At the HSE06 level, orthorhombic Au4LaPd6Sr in Immm shows a volume of 19.7 Å³ per atom.
According to PET-OMat-S (machine-learned potential), Zr2TiIr2In3 in Amm2 has a bulk modulus of 123 GPa.